Calculated properties

According to r²SCAN, an O atom (bonded to 4 In; 2.78 Å from the defect) at an O vacancy holding one H (charge +1; as H on metal; the missing O was bonded to 4 In; nearest metals In at 2.3 Å, In at 2.4 Å, In at 2.5 Å, In at 2.6 Å and In at 3.5 Å) in amorphous form of In2O3 (remark: such values missed their lab check; a learned potential made the glass) has a quadrupole coupling C_Q of ¹⁷O of 2.76 MHz and a field-gradient asymmetry η of 0.48.
According to r²SCAN, Hf0.5Zr0.5O2 in the polar orthorhombic Pca2_1 phase ((011) film, equibiaxial strain +3%, one SQS realization (Hf16Zr16O64), lowest unconstrained path found for polarization switching in 32 f.u.) (remark: not checked against measurements; the path passes a structure below both polar states) has a switching barrier of 23.6 meV per formula unit.
At the RPBE on rescaled rev-vdW-DF2 geometries level, inward diffusion of F at the W(100) surface (1.2 F atoms/nm², from its most stable site on the surface to that up to 2.15 Å deep) (remark: not checked against measurements) shows an overall barrier (without zero-point energy) of 7.14 eV.
At the r2SCAN+rVV10 level, GaMe3 adsorbed on GaN(10-10), with one F on each top Ga and one H on each top N (coverage 1.01 per nm², reacted: split into GaC2H6F (with F from the surface, on F) and CH3 (on Ga), 1 Ga-C bond opened) (remark: not checked against measurements; other products may be lower) shows a reactive adsorption energy from the gas (negative if exothermic) of -1.78 eV.
According to HSE06, near-interface H interstitial in HfSiO4/Si(001) (3.7 Å deep in the Si from interface 1, upper Si(001) surface facing HfSiO4, bonds to 2 Si at charge +1 vs. 1 Si at charge -1) (remark: one site in one model; its depth differs with its charge) has a net spin moment (charge state -1) of 0.00 μB, a length of the H atom's shortest bond, to Si (charge state -1) of 1.632 Å and an intrinsic atomic orbital (IAO) charge of the H atom (charge state -1) of -0.23 e.
According to r²SCAN, an ordered alloy with As on 1 of 16 Ge sites in Ge in Fd-3m (neutral Ge15As cell of symmetry F-43m, in tension along [111], other stresses relaxed) has a transverse strain (along [1-10], at 15% tensile strain) of -1.8 %, a transverse strain (along [1-10], at 17.5% tensile strain) of -2.0 %, a transverse strain (along [1-10], at 20% tensile strain) of -2.2 % and a transverse strain (along [1-10], at 22.5% tensile strain) of -2.0 %.
According to r2SCAN molecular dynamics, one impact of a neutral 25 eV Ar atom on initially bare monoclinic HfO2(-111), after adding 5.3 HF per nm² (incident along the normal, on a line that passes 1.68 Å from H 0.8 Å below the top and 1.51 Å from O 1.7 Å below the top, slab at 0 K, depths below the host's highest atom, negative above it) (remark: the total energy wasn't well conserved; one trajectory, not a mean) has a kinetic energy of the slab (at 134.7 fs) of 4.87 eV and a kinetic energy of the slab (at 296.7 fs) of 4.96 eV.
At the PBEsol on r2SCAN+rVV10 geometries level, a shorted capacitor of wurtzite Ga0.67Sc0.33N (0001) between Rh-ended RhAl(001) electrodes (8 cation planes thick, ordered alloy with zigzag chains of the rarer cation, CsCl-type RhAl strained to fit the film, abrupt single-domain model) (remark: not checked against measurements) shows an out-of-plane electric field in the film (negative if it opposes the polarization) of -2.5 MV/cm.
At the r²SCAN level, the 14 O atoms (those within 4 Å of the defect) at an O vacancy (charge 0; the missing O was bonded to 1 In and 2 Ga; nearest metals Ga at 1.8 Å, In at 1.8 Å, Ga at 2.6 Å, Ga at 3.3 Å and Ga at 3.3 Å) in amorphous In-Ga-Zn-O (In:Ga:Zn = 1:4:1) (remark: not checked against measurements; a learned potential made the glass) shows a mean initial-state O 1s binding-energy shift (relative to the same atoms without the defect) of 0.03 eV.
At the rev-vdW-DF2//r2SCAN+rVV10 level, the removal of one surface atom as SiF4(g) on α-quartz SiO2(0001) slab with 9.7 F per nm², in which 2.1 O per nm² had each been exchanged for 2 F (surface area of 1.44 nm² per cell) (remark: not checked against measurements; an upper bound) shows a removal energy (at the easiest site found, with any ligands taken from the surface) of 1.54 eV.
According to r2SCAN on HSE06 geometries, a Si–Mg defect pair (Si_Al–Mg_Al) in corundum (Al2O3) (charge +1, spin 1/2, about C1 symmetry, nucleus: O with 4 Al at 1.88 to 2.04 Å, 2.47 Å from the atom with the most spin) has a quadrupole coupling eQVzz/h of ¹⁷O of -1.48 MHz and a net spin on the atom (in its Voronoi cell) of 0.184 electrons.
According to RPBE//r2SCAN+rVV10, the removal of one surface atom as SiF4(g) on β-Si3N4(0001) precovered with 6.0 F nm⁻² and 6.0 NH nm⁻², with a further 4.0 HF nm⁻² adsorbed (surface area of 1.50 nm² per cell) (remark: not checked against measurements; a rebuilt layer, which a real surface needn't reach; an upper bound) has a removal energy (at the easiest site found, with any ligands taken from the surface) of 2.40 eV.
At the PBEsol level, polar orthorhombic (Pca21) ZrO2 with Ce on 12.5% of the cation sites (clamped to the polar phase's (111) plane at -2% biaxial strain, in its own lowest orientation, one quasi-random Zr28Ce4O64 cell) (remark: not checked against measurements) shows an energy relative to the polar Pca21 film of -0.4 meV per formula unit.
According to r²SCAN, C-for-O substitution with extra F near the interface of a-SiO2 capping a-InGaZnO4 (model 2) (a-InGaZnO4 side of interface 1, d = 1.9 Å) (remark: one site in one model; shallow levels aren't counted; includes a wider rearrangement of the stack; its depth differs with its charge) has a stable charge across the gap of amorphous InGaZnO4 of 5 e.
According to HSE06 on r2SCAN geometries, Zn2SnO4 (P4122):F_O 3.12%, 1.5×10²¹ cm⁻³ (neutral charge state, periodic dopant images, 3 Zn and 1 Sn nearest neighbours, cell held at the pristine r2SCAN lattice, site symmetry 1, SOC neglected) (remark: this method missed its lab check; another form is close in energy, and other methods may prefer it) has an optical effective mass along c (undoped host with as many electrons in rigid bands) of 0.449 m_e and an optical effective mass perpendicular to c (undoped host with as many electrons in rigid bands) of 0.457 m_e.
At the r2SCAN with half a core hole level, the mean spectrum of 8 random O atoms in a-InGaO (In:Ga = 1:2) (non-defective cell, melt-quench realization 7, spectrum broadened by 1 eV, photon energies calibrated using the experimental ZnO peak) (remark: not checked against measurements; a learned potential made the glass) shows a peak cross-section of the O K-edge absorption (1st of 2 peaks) of 0.94 Mb and a peak cross-section of the O K-edge absorption (2nd of 2 peaks) of 1.05 Mb.
According to r2SCAN with a full core hole, the mean spectrum of 8 random O atoms in amorphous In-Ga-Zn-O (In:Ga:Zn = 4:1:1) (non-defective cell, melt-quench realization 6, spectrum broadened by 1 eV, photon energies calibrated using the experimental ZnO peak) (remark: not checked against measurements; a learned potential made the glass) has a peak cross-section of the O K-edge absorption (the only peak) of 0.95 Mb.
At the HSE06 ΔSCF on r2SCAN+rVV10 geometries level, an F atom (bonded to Ga of the surface) of reacted SF6 (split into F3S (with no bond to the surface), F (on In), F (on As) and F (on Ga)) on pristine In0.5Ga0.5As(110) (surface concentration Γ = 0.69 nm⁻²) (remark: not checked against measurements; the alloy is an ordered stand-in; other products may be lower) shows a core-level F 1s binding-energy shift (relative to F bonded to S in gaseous SF6) of -6.01 eV.
According to r2SCAN+rVV10, the reaction O-Sn(tBu)(NMe2)2* + H2O → O-Sn(tBu)(NMe2)(OH)* + HNMe2 (co-reactant's ligand exchange; following O-H* + Sn(tBu)(NMe2)3 → O-Sn(tBu)(NMe2)2* + HNMe2; the grafted Sn is bonded to one O and one OH of the surface) on hydroxylated beta-Ga2O3 (010) surface with 5.8 terminal and 5.8 bridging OH groups per square nanometre (A = 1.37 nm² per surface cell) (remark: this method missed its lab check on barriers; a higher saddle may lie on the way; a lower path may exist; the barrier may be largely the molecule's release from another site) has an activation barrier (from the adsorbed state) of 1.08 eV, a transition-state energy (relative to the separated reactants) of 0.20 eV and a reverse barrier (from the adsorbed products) of 0.36 eV.
At the rev-vdW-DF2 on r2SCAN+rVV10 geometries level, the reaction Al-O + H2 → Al-H + H-O of one molecule with one Al-O bond in amorphous Al3O3N (at one 1.79 Å bond picked as typical, with the attacked Al bonded to 2 O and 2 N, and the leaving O to 3 Al at angles of 119° and 139° to the bond) (remark: the same calculation in r2SCAN+rVV10 missed its lab check on reaction energies; a learned potential made the glass; other bonds change too; the search is unsure in glasses with a metal; the attacked bond doesn't fully break) shows a reaction energy (from the free gas and the empty glass, negative if favourable) of 2.18 eV.
According to PBEsol, a free-standing 1 nm diameter [100] nanowire of Ni in Fm-3m (26 atoms per repeat, 300 K, current along the wire) (remark: not checked against measurements; a lower magnetic state may have been missed) has a ballistic conductance of 11.6 G₀, a ballistic conductance per cross-sectional area of 1.15 ×10¹⁵ S/m², a ratio to the bulk's ballistic conductance per area of 0.592, a ratio to the bulk's conductivity (at the same constant relaxation time) of 0.590 and a share of the ballistic conductance in the majority spin channel of 46 %.
According to r²SCAN, AlSb in F-43m (in tension along [110], other stresses relaxed) has a true tensile stress (at 30% tensile strain) of 9.77 GPa.
At the ωB97M-V/SMD//B3LYP-D4 level, the aqueous cleavage of the Si-O bond of Si(CH3)2-O in the ring Si(CH3)2O(SiH2O) (a cluster model of a low-k organosilicate) by HF with H3O⁺ (3 more waters included explicitly, 1 mol dm⁻³ etchant with its components already associated, proceeds associatively) (remark: this method missed its lab check) shows a Gibbs energy of the reactant complex relative to the separated reactants (25 °C) of 26.9 kJ/mol, a Gibbs energy of the first transition state relative to the separated reactants (Si-F forms and H transfer, 25 °C) of 36.3 kJ/mol, a Gibbs energy of the first intermediate relative to the separated reactants (adduct, 25 °C) of 36.2 kJ/mol, a Gibbs energy of the second intermediate relative to the separated reactants (adduct, 25 °C) of 23.4 kJ/mol, a Gibbs energy of the third transition state relative to the separated reactants (Si-O breaks, 25 °C) of 32.0 kJ/mol and a Gibbs energy of the product complex relative to the separated reactants (25 °C) of -99.5 kJ/mol.
According to RPBE, the barium zirconium oxide BaZrO3 in Pm-3m, No. 221 (cubic perovskite phase, loaded in tension along [111] under uniaxial-stress conditions) has a true tensile stress (at 1% tensile strain) of 2.01 GPa, a true tensile stress (at 2.5% tensile strain) of 4.89 GPa and a true tensile stress (at 5% tensile strain) of 9.46 GPa.
At the HISS + transition-state theory with r2SCAN prefactors level, an O vacancy in amorphous In-Ga oxide (In:Ga = 2:1) (180-atom sample no. 4) (remark: a learned potential made the glass; not checked against measurements; the highest saddle's energy is only estimated) shows an activation energy of the defect's diffusivity (charge +2, 100 to 400 °C) of 1.43 eV and a log10 of the diffusivity's Arrhenius prefactor in cm²/s (charge +2, 100 to 400 °C) of -2.4.
At the HSE06 on r2SCAN geometries level, an O atom (bonded to 1 In and 2 Ga; 3.97 Å from the defect) at interstitial H (charge +1; as a hydroxyl; nearest metals Ga at 2.4 Å, Ga at 2.5 Å, In at 2.5 Å, Ga at 2.7 Å and Ga at 3.3 Å) in a-InGaO (In:Ga = 1:5) (remark: such values missed their lab check; a learned potential made the glass) shows a quadrupole coupling C_Q of ¹⁷O of 6.23 MHz.
According to G0W0@ωB97X-D3(BJ)//ωB97X-D3(BJ), gaseous BrNO (name: nitrosyl bromide) (remark: not checked against measurements) has a binding energy of occupied level 5 (counted from the highest, with levels of like energy grouped) of 22.4 eV, a binding energy of occupied level 6 (counted from the highest, with levels of like energy grouped) of 24.8 eV and a binding energy of occupied level 7 (counted from the highest, with levels of like energy grouped) of 39.2 eV.
At the r2SCAN+rVV10//rev-vdW-DF2 level, the reaction TiF4(g) + 3/2 (CH3)3CNH2(g) → TiN(s) + CH3C(CH2)CH3(g) + 1/2 CH3C(CH3)NH(g) + 1/6 CH3CHCH2(g) + 4 HF(g) (remark: this method missed its lab check, putting depositions too far uphill) shows an electronic reaction energy of 4.46 eV, a reaction free energy with each gas at 1 bar (200 °C) of 2.09 eV, a reaction free energy with each gas at 1 bar (300 °C) of 1.65 eV and a reaction free energy with each gas at 1 bar (400 °C) of 1.21 eV.
At the optB88-vdW on rev-vdW-DF2 geometries level, an ordered monolayer of the phosphonic acid C8H19O3P (R-PO(OH)2 → RPO3H* + ½ H2, R = octyl) on bare Ru(10-10) surface (surface density 3.49 molecules per nm², 2 in each cell) (remark: this kind of calculation missed its lab check; such changes were mostly too negative; noisy by about 0.05 eV) shows a change in work function on coating of -1.23 eV.
At the rev-vdW-DF2 level, an ordered monolayer of the aminosilane C10H12F5NSi (O-H* + R-SiMe2(NMe2) → O-SiMe2R* + HNMe2, R = pentafluorophenyl) on 4H-SiC (0001) bearing a single OH on each uppermost Si atom (surface density 3.05 molecules per nm², 2 in each cell) (remark: on the hexagonally stacked one of this polytype's two terraces) shows a mean number of bonds to the surface of 1 per molecule and a mean bond length from the molecule's Si to the surface's O of 1.69 Å.
According to PBEsol on r2SCAN geometries, an extra Pt atom in amorphous Ni50Zr50 (relaxed from the largest voids, mean over sites) (remark: the same calculation in r2SCAN missed its lab check; a learned potential made the glass; single hops understate the barrier to diffusion) has a barrier of the easiest single hop of 1.14 eV.
According to DD-r2SCAN, a vacancy–Be defect pair (V_B–Be_B) in c-BAs (energetically preferred configuration in each charge state) (remark: the spin is unsure; the pair may not be bound; not checked against measurements) has a transition level above valence band (-1/-2) of 1.08 eV, a pressure coefficient of the transition level's height above the valence band (-1/-2) of -2 meV/GPa and a pressure coefficient of the transition level's depth below the conduction band (-1/-2) of -4 meV/GPa.